DFT results

gas-phase fragmentation of the Se(OH)⁻ anion to Se⁻ + OH by ωB97M-V//ωB97X-D3(BJ) (remark: not checked against measurements) -> dissociation energy at 0 K 2.55 eV
gas-phase dissociation Co(iPr-amd)⁺ → Co + iPr-amd⁺ (rearranged), iPr-amd: N,N'-diisopropylacetamidinato by ωB97M-V//ωB97X-D3(BJ) (remark: not checked against measurements) -> dissociation energy at 0 K 2.93 eV